Compound, Symmetry, Case, Method, Remark, Result, lab value
CsCuCoS2, I-4m2, +4.5% uniaxial strain along [001], DFT-HSE06, -, total magnetic moment per atom 0.60 Bohr magnetons per atom, -
monoclinic Ge3Si2C, Cm, -, DFT-r2SCAN, -, atomic volume 17.6 Å³ per atom, -
tetragonal Ag7Al, I4/mmm, -, DFT-PBEsol, -, E_f -0.05 eV per atom, -
rhombohedral Hf2IrGa3, R-3m, -, DFT-PBEsol, -, E_f -0.59 eV per atom, -
WCu2Zn, P4/mmm, -, r2SCAN-L, -, atomic volume 13.3 Å³ per atom, -
rhombohedral LuGaF6, R-3, -, DFT-HSE06, -, average electron effective mass 0.55 m₀, -
orthorhombic elemental chlorine (Cl), Cmce, -, DD-RSH-CAM, -, calculated Eg (direct) 5.322 eV, -
Cr3Sn, Pm-3n, on the lattice of Cr3Al, WC, -, total magnetic moment per atom 0.00 Bohr magnetons per atom, -
rhombohedral Li2Ni3As, R-3m, -, PET-OMat-S (machine-learned potential), -, K0 106 GPa, -
cubic SrPbGe2O6, Fm-3m, "+1.5% uniaxial strain along [111], other dimensions held", SevenNet-0 (machine-learned potential), -, E_strained − E_unstrained 2.525 meV per atom; stress along the uniaxial loading direction (positive for tension) 4.549 GPa, -
tetragonal USAs, P4/nmm, -, mBEEF, -, density of states N(E) averaged over approximately EF ± 0.2 eV 0.733 states/eV per atom; spin polarization near EF 79.77 %; highest spin moment of any atom 2.545 μB, "ordered moment 1.2 μB (ZrSiS type, for U)"
MgZnGeSiAs4, I-4, +2.4% uniaxial strain along [110], DFT-HSE06, -, calculated E_gap 1.59 eV, -
Sc5Co4Si, P4/mmm, -, SevenNet-l3i5 (machine-learned potential), -, G_Hill 23.71 GPa; VRH Young's modulus 66.39 GPa; elastic stiffness coefficient c11 148.2 GPa; elastic stiffness coefficient c12 89.58 GPa; elastic stiffness coefficient c13 94.59 GPa; elastic stiffness coefficient c33 144.5 GPa, -
orthorhombic V15Fe, Cmmm, at 4 GPa, MS0, -, calculated E_gap 0.00 eV, -
NdPd2Sn2, I4/mmm, -1% uniaxial strain along [100], HLE17, doubtful, density of states N(E) averaged over approximately EF ± 0.2 eV 0.771 states/eV per atom; spin polarization near EF 17.74 %, -
AlB2-type zirconium boride, -, -1% uniaxial strain along [0001], DFT (LDA), -, density of states N(E) averaged over approximately EF ± 0.2 eV 0.109 states/eV per atom; E_strained − E_unstrained 1.459 meV per atom; stress along the uniaxial loading direction (positive for tension) -4.306 GPa, -